Calculated properties

With r2SCAN molecular dynamics, we obtain for the recoil ejection of Br from the surface of Si(111), with one H on each top Si atom, then modified (H replaced by Br: 2.6 per nm²) (kick along the outward normal to the Br atom, which has 1 Br-Si bond to the surface and is outermost, 1.15 nm² cell at 0 K, one trajectory after a recoil of 4.817 eV) a normal kinetic energy of the Br atom at 16.19 fs of 3.95 eV, a normal kinetic energy of the Br atom at 33.79 fs of 2.80 eV, a normal kinetic energy of the Br atom at 55.79 fs of 1.76 eV, a normal kinetic energy of the Br atom at 82.19 fs of 1.00 eV and a normal kinetic energy of the Br atom at 117.39 fs of 0.68 eV.